Calculated properties

| Compound | System | Theory | Remark | log10 of the equilibrium fractional coverage by the intact molecule at 250 °C, ignoring reactions |
|---|---|---|---|---|
| a-Si$_{2}$N$_{2}$O with mixed termination (1.7 NH$_{2}$ + 3.4 OH + 3.4 NH per nm²) | tetrakis(ethylmethylamido)hafnium adsorbed, 1.18 nm² cell, gas at 10 Pa | transition-state theory on rev-vdW-DF2//r²SCAN+rVV10 | not checked against measurements; crowded by its periodic images; one patch of a glass that a learned potential made; the slab has a lower form | -8.4 |